First-principles data

r2SCAN run on LaAu2GaO4 (C2/m) finished: theoretical energy band gap = 1.33 eV
r2SCAN run on orthorhombic CaPdP (Pmc21) finished: theoretical density = 4.959 g/cm^3, mean nearest-neighbour (NN) spacing = 2.546 Å, lattice constant a = 4.287 Å, b = 8.370 Å, lattice parameter c = 6.625 Å, average distance from the Pd site to its 3 nearest neighbors = 2.377 Å
HSE06+D3 run on monoclinic C3FN (P21/m), pressurized to 3 GPa finished: lattice constant a = 4.275 Å, b = 5.360 Å, lattice parameter c = 5.753 Å, theoretical density = 1.765 g/cm^3, mean nearest-neighbour (NN) spacing = 1.192 Å, d_avg (F site to first-shell neighbours) = 1.258 Å
PET-MAD-S 1.6 (machine-learned potential) run on tetragonal BeTl2GeTe4 (I-42m), I-42m ordering, 100% unlike pairs finished: cell volume per atom = 30.5 Å^3/atom